SevenNet-l3i5 (machine-learned potential) predicts that Ga2Al3NAs4 (space group R3m) has a lowest optical phonon frequency at Γ (imaginary shown as negative) of -175.8 cm-1.
r²SCAN predicts that lead bismuth oxide (Pb7Bi3O2) (space group I4/mmm, tetragonal) has an atomic volume of 28.4 Å^3/atom.
PBEsol predicts that CuAl3P2Se2 (space group P-4m2, tetragonal) (remark: doubtful) has a static dielectric constant ε0 of 10.3.
r²SCAN+D3(BJ) predicts that SnPt3S3Se5 (space group Pm, monoclinic) has a formation enthalpy of -0.47 eV/atom.